GGA-PBEsol predicts that a 2D form of Hf2TiSnS8 has a valence band maximum below the vacuum level of 6.3 eV.

GGA-PBE gives Ag3CuNi2Sn2 [Amm2] an average DOS within approximately ±0.4 eV of the Fermi level of 0.492 states/eV per atom.

GGA-PBE gives the (101) surface of PtS [P42/mmc] (6.0 Å film) a calculated bandgap energy of 0.0 eV. Experimentally, bulk PtS (P42/mmc) has a band gap of 0.64 eV (thermal gap).

r2SCAN meta-GGA gives the (11-20) surface of LiBaBi [P-6m2] (4.9 Å thick) (remark: doubtful: it includes the strain energy of another functional's geometry) an E_surf of 0.6 J m-2.

GGA-PBEsol gives In3Ga2P4As [R3m] a unit cell dimension a of 4.064 Å and a unit-cell parameter c of 49.87 Å.

r2SCAN meta-GGA gives the (010) surface of orthorhombic TiNiSi (7.3 Å thick) a calculated bandgap energy of 0.0 eV.

GGA-PBEsol predicts that P substituting for As in a sheet of WAsBr (under +2% of biaxial strain in its plane, 1 in 12) has a unit cell dimension a of 3.305 Å, a thickness t measured between outermost atomic centres of 3.585 Å, an average bond length at the dopant site (3 nearest neighbors) of 2.446 Å and a per-atom area change ΔA/A0 of 0.000 %.

DFT-LDA predicts that a 2D form of PbZnO2 [P4mm] (3-layer slab) (remark: doubtful) has an electron affinity (EA) of 4.2 eV.

rSCAN predicts that the P(C) defect (site 1 of 3) in Ta4VC5 [R-3m] (20% P-doped) has an average DOS within approximately ±0.4 eV of the Fermi level of 0.520 states/eV per atom.

GGA-PBEsol predicts that the (101) surface of defect stannite ZnGa2S4 (13.9 Å thick) has an average nearest-neighbor distance of 2.246 Å, a film thickness measured between the outermost atomic centers of 13.06 Å and a separation of the closest pair of atoms of 2.144 Å.

PBE+D3(BJ) predicts that a sheet of Nb4FeSe8 [C2/m] (1 layer) has a cleavage energy of 0.6 J m-2.

MACE-MPA-0 (machine-learned potential) gives Eu3Zn6AsP5 [P31m] a Hill shear modulus of 35.55 GPa, an isotropic Young's modulus in the Voigt–Reuss–Hill (VRH) scheme of 90.12 GPa, a largest normal-mode wavenumber at the simulation cell's Brillouin-zone center of 289.4 1/cm, a ΔE_mix vs. P-3m1 EuZn2P2 and P-3m1 EuZn2As2 of 2.158 meV atom⁻¹, a νH of 0.268 and an aggregate compressional wave velocity VP of 4.354 km/s.

DFT-LDA gives a sheet of ZrSSe [P-3m1] (4 layers) a calculated bandgap energy of 0.3 eV. In experiments on ZrSSe (P-3m1), the band gap is 1.46 eV (single crystal, n-type, approximate).

PBE+D3(BJ) predicts that the (110) surface of ZB InP (8.4 Å thick) has a valence band maximum below the vacuum level of 5.3 eV. Experiment gives the (110) surface of InP (F-43m) an ionisation energy of 5.69 eV ((110) face, photothreshold).

HSE06@PBE gives the (010) surface of GeSiO4 [Pc] (15.3 Å thick) a valence band maximum below the vacuum level of 8.0 eV.

PET-OMAD-S (machine-learned potential) predicts that the neutral V(Bi) defect in a sheet of BiScSeTe2 (20-atom supercell, referenced to the pure elements) has a formation energy of 1.4 eV.

SevenNet-l3i5 (machine-learned potential) predicts that SiO2 [I41/amd] has a heat of formation of -2.5 eV atom⁻¹. When SiO2 (amorphous) is measured, the formation enthalpy is -903.49 kJ/mol, or -3.1213 eV/atom (298.15 K).

GGA-PBEsol predicts that the (11-20) surface of PbSnSeTe [R3m] (4.4 Å film) has a calculated bandgap energy of 1.0 eV.

GGA-PBEsol gives the (100) surface of LaYV2O8 [I-4m2] (10.9 Å film) an E_surf of 0.5 J m-2.

r2SCAN meta-GGA predicts that the (110) surface of LiIrGa2 [Fm-3m] (4.3 Å thick) has an E_vac − EF of 3.8 eV.

DFT-LDA predicts that the (100) surface of TiCoSi [Pnma] (12.2 Å thick) has an average DOS within approximately ±0.2 eV of the Fermi level of 0.958 states/eV per atom.

rev-vdW-DF2 predicts that a 2D form of In2SbCl [P-6m2] (3-layer slab) has a cleavage energy of -0.4 J m-2.

HSE06@PBE predicts that the neutral Ge(Si) defect (site 1 of 2) in Si3GeO8 [C2] (24 atoms per supercell) has a calculated maximum gap around the Fermi energy of 6.471 eV and a calculated ε(lowest unoccupied) − ε(highest occupied) of 6.471 eV.

WC gives alpha-quartz GeO2 [P3121] (remark: doubtful: it includes the strain energy of another functional's geometry) a heat of formation of -1.6 eV atom⁻¹. Measurements on it find a formation enthalpy of -551 kJ/mol, or -1.904 eV/atom (hexagonal, 298 K).